Computed values

tetragonal ZnFe₂LiAs₂ (P4mm) (+2% uniaxial strain along [001]) was studied in PBE, where its volume equals 15 Å³ per atom.
HfTi3Se5O3 (Pmm2) (at 3 GPa) was studied in PBEsol, where its longest distance from Hf to its first shell of neighbours equals 2.009 Å and its change in volume equals -3.283 %.
Within WC, LuTaO4 (P-4m2) is found to have a theoretical smallest direct gap of 2.658 eV.
As measured, MgCO3 (R-3c) has a formation enthalpy of -1095.8 kJ/mol (magnesite, 298.15 K). Within MACE-MPA-0 (machine-learned potential), magnesite (magnesium carbonate) is found to have an energy of formation of -2.2 eV per atom.
Within optB88-vdW, trigonal Ge₇Sn (P3m1) is found to have a volume of 26 Å³ per atom.
cubic Si₇C (P-43m) was studied in GFN1-xTB (tight binding), where its bulk modulus equals 106 GPa.
ZrOS (F-43m) was studied in LDA, where its theoretical band gap equals 1.0 eV.
A 2D sheet of lead sulphide (PbS) was studied in PBE+SOC, where its electron affinity equals 3.1 eV.
Within LDA, tetragonal SnTiPb₂O₆ (P4mm) (-1.2% uniaxial strain along [001]) is found to have a mean transverse strain of 0.297 %.
rhombohedral GaAl₃O₆ (R3) (at 8 GPa) was studied in LDA, where its volume equals 8 Å³ per atom.
hexagonal TlSr₂AsI₂ (P-6m2) (+2.25% biaxial strain in the (0001) plane) was studied in GW (G0W0@PBEsol), where its theoretical smallest direct gap equals 1.381 eV.
Within LDA, rhombohedral AgRu (R-3m) is found to have a net moment of 0.0 μB per atom.